According to HSE06, AgGaMgTe<sub>3</sub> [Cm] has a calculated band gap of 1.1 eV.
At the HSE06 level, Ba<sub>8</sub>O<sub>24</sub>Sb<sub>4</sub>Zr<sub>3</sub> [I4/mmm] shows a calculated band gap of 5.1 eV.
At the r2SCAN+rVV10 level, C<sub>9</sub>H<sub>7</sub>ClO<sub>2</sub> [P2<sub>1</sub>/c] shows a calculated band gap of 4.6 eV.
According to r2SCAN, O<sub>4</sub>RbTlU [I4mm] has a calculated band gap of 2.1 eV.
Experiment gives Ga2O3 (C2/m) a band gap of 4.9 eV (direct). According to HSE06, Ga2O3 [Cmc21] has a calculated band gap of 4.3 eV.
At the HSE06 level, Pd3Se2 [R32] shows a calculated band gap of 0.0 eV.
According to HSE06, Na2Li2OsO6 [P-31m] has a calculated band gap of 2.5 eV.
At the HSE06 level, K<sub>2</sub>(HCO<sub>3</sub>)F·H<sub>2</sub>O [P2<sub>1</sub>/m] shows a calculated band gap of 6.8 eV.
At the HSE06 level, Ce<sub>3</sub>N<sub>6</sub>Pu<sub>2</sub>Th [C2/m] shows a calculated band gap of 0.0 eV.
According to r2SCAN+rVV10, AsBiF<sub>8</sub> [P2<sub>1</sub>/m] has a calculated band gap of 5.2 eV.
According to r2SCAN, AsBaCuS<sub>3</sub> [Pbam] has a calculated band gap of 1.4 eV.
At the HSE06 level, hexagonal As1 Na1 O4 Zn1 [P6_3] shows a calculated band gap of 5.0 eV.
At the HSE06 level, Ca4Mn2O7 [Cmce] shows a calculated band gap of 3.7 eV.
At the r2SCAN+rVV10 level, HoS<sub>4</sub>SiTl [P2<sub>1</sub>/m] (remark: 4f levels left out) shows a calculated band gap of 2.8 eV.
According to r2SCAN, FLaSe<sub>2</sub> [Cm] has a calculated band gap of 0.4 eV.
At the HSE06 level, HNbSSe [R3m] shows a calculated band gap of 2.1 eV.
At the HSE06 level, CaGe<sub>2</sub>Ni<sub>3</sub> [P6/mmm] shows a calculated band gap of 0.0 eV.
At the r2SCAN level, Bi<sub>2</sub>O<sub>4</sub>SeTh [P4/mmm] shows a calculated band gap of 0.5 eV.
At the r2SCAN+rVV10 level, As<sub>4</sub>S<sub>15</sub>Sr<sub>9</sub> [R3m] shows a calculated band gap of 2.2 eV.
At the HSE06 level, FeO<sub>6</sub>Ra<sub>2</sub>Ta [Fm-3m] shows a calculated band gap of 3.2 eV.
According to r2SCAN+U, NiNbO4 [P2/c] has a calculated band gap of 0.2 eV.
At the GW (G0W0 from r2SCAN) level, BaFMgSb [P4/nmm] shows a calculated band gap of 2.2 eV.
At the HSE06 level, BaMg<sub>30</sub>NiO<sub>32</sub> [P4/mmm] shows a calculated band gap of 4.7 eV.
According to HSE06, LaPuO2I2 [P4mm] has a calculated band gap of 3.0 eV.